First-principles data

Task: estimate the DFT-r2SCAN result for K2UTiO6 (Fm-3m).
Answer: electrons per atom (filled shells, K 3p) 5.9, band centre from the valence band top (filled shells, K 3p) -11.26 eV, electrons per atom (filled shells, U 6d) 1.8, band centre from the valence band top (filled shells, U 6d) -3.01 eV, electrons per atom (filled shells, U 5f) 2.5 and band centre from the valence band top (filled shells, U 5f) -1.96 eV

Task: estimate the DFT-r2SCAN result for Cr3Co3B4 (Amm2).
Answer: electrons per atom (filled shells, Cr 3d) 5.1, band centre from the Fermi level (filled shells, Cr 3d) -2.62 eV, electrons per atom (filled shells, Co 3d) 7.8, band centre from the Fermi level (filled shells, Co 3d) -2.37 eV, electrons per atom (filled shells, B 2p) 2.6 and band centre from the Fermi level (filled shells, B 2p) -4.65 eV